Hf5ZrC4N2 [P3m1] by r²SCAN => lattice constant a 3.266 angstrom, c-axis lattice parameter 16.00 angstrom
strontium bismuth oxide SrBi2O4 [C2/m], S_O (site 2 of 4), with 12.5% sulfur by rVV10 => lattice constant a 21.45 angstrom, unit-cell edge length b 4.398 angstrom, c-axis lattice parameter 6.441 angstrom, mean distance between the dopant and the closest atom 2.539 angstrom, relative change in volume per atom 11.74 %
BiSBr (bismuth thiobromide) [P21/m] by r²SCAN+D3(BJ) => lattice constant a 6.087 angstrom, unit-cell edge length b 4.084 angstrom, c-axis lattice parameter 7.348 angstrom
Se2 Te1 Zn3 [P3m1], As_Se (site 1 of 4), 1 in every 16 substituted by r²SCAN => lattice constant a 4.096 angstrom, c-axis lattice parameter 20.33 angstrom, average distance from the dopant site to its 4 nearest neighbors 2.405 angstrom, relative change in volume per atom -0.225 %
Hf3Ti2Se9Te [P3m1] by r²SCAN+D3(BJ) => lattice constant a 3.697 angstrom, c-axis lattice parameter 31.02 angstrom
Rh (elemental rhodium) [R-3m] by r²SCAN => lattice constant a 2.690 angstrom, c-axis lattice parameter 19.75 angstrom, crystallographic density Dx 12.43 g/cm³, average distance from each atom to its closest neighbor 2.678 angstrom, shortest interatomic distance 2.678 angstrom; vs measured: Rh (Fm-3m): density = 12.41 g/cm³ (at STP)
Sr-Co-Ni compound SrCoNi2 [R-3m] by GGA-PBEsol => lattice constant a 4.007 angstrom, c-axis lattice parameter 15.39 angstrom, crystallographic density Dx 6.142 g/cm³, average distance from each atom to its closest neighbor 2.468 angstrom, shortest interatomic distance 2.334 angstrom
Ba-Ca-Pd compound BaCa3Pd8 [P3m1], Y_Ca (next to 4 Ca and 12 Pd), 1 in every 9 substituted by r²SCAN => lattice constant a 5.483 angstrom, c-axis lattice parameter 9.014 angstrom, average distance from the dopant site to its 16 nearest neighbors 3.219 angstrom, relative change in volume per atom -0.022 %
Ir-Co-Pt compound Ir3Co4Pt [P4mm] by GGA-PBEsol => lattice constant a 2.643 angstrom, c-axis lattice parameter 14.22 angstrom
titanium zinc oxide Ti3Zn2O [P4132], Cu_Zn, 1 in every 8 substituted by r²SCAN => lattice constant a 6.786 angstrom, average distance from the dopant site to its 12 nearest neighbors 2.740 angstrom, relative change in volume per atom -0.594 %
Ni-Cu-In compound Ni6CuIn5 [P-6m2], Co_Ni, 1 in every 18 substituted by r²SCAN => lattice constant a 5.173 angstrom, c-axis lattice parameter 8.485 angstrom, average distance from the dopant site to its 10 nearest neighbors 2.579 angstrom, relative change in volume per atom -0.064 %
magnesium vanadium oxide MgV2O4 [P3m1] by r²SCAN => lattice constant a 5.927 angstrom, c-axis lattice parameter 14.58 angstrom
Hf-Bi compound Hf2Bi [I4/mmm] by r²SCAN => lattice constant a 4.305 angstrom, c-axis lattice parameter 15.19 angstrom, crystallographic density Dx 13.35 g/cm³, average distance from each atom to its closest neighbor 3.004 angstrom, average distance d_avg from Hf to the 4 nearest atoms 3.038 angstrom
Sc-Ni-In compound Sc3Ni2In4 [P-6] by r²SCAN => lattice constant a 7.558 angstrom, c-axis lattice parameter 3.490 angstrom
Mg-Hf-Fe-Rh compound Mg2HfFeRh4 [P4/mmm] by GGA-PBEsol => lattice constant a 4.358 angstrom, c-axis lattice parameter 6.198 angstrom, crystallographic density Dx 9.801 g/cm³, average distance from each atom to its closest neighbor 2.655 angstrom, average distance d_avg from Hf to the 8 nearest atoms 2.712 angstrom
CoPd3Si4 [Pm], As substituting for Si (site 4 of 4), 1 in 16 by r²SCAN => lattice constant a 5.486 angstrom, unit-cell edge length b 3.397 angstrom, c-axis lattice parameter 6.022 angstrom, average distance from the dopant site to its 8 nearest neighbors 2.561 angstrom, relative change in volume per atom 0.936 %